First-principles data

Crystal  Symmetry  Theory  Remark  Result
Ca₆Se₃O₂  C2/m, monoclinic  r2SCAN  -  minimum first-shell distance around Se 2.819 angstrom; distance from selenium to the furthest atom in its first coordination sphere 2.919 angstrom
SrPtAl  P-62m  vdW-DF3-opt1  -  calculated band gap 0.00 eV
YInN₂  I4₁/amd, tetragonal  PBEsol  doubtful: two programs disagree under PBEsol  static dielectric constant 49.1
SrCaMgPAs  Cmc2₁, orthorhombic  MACE-MPA-0 (machine-learned potential)  -  shear modulus (VRH average) 29.59 GPa; modulus of elasticity (Hill average) 73.24 GPa; Voigt-Reuss-Hill Poisson ratio ν_VRH 0.238; vL (polycrystal) 5.092 km/s; transverse sound velocity vt of the polycrystalline aggregate 2.987 km/s; Debye temperature from elastic constants 333.5 K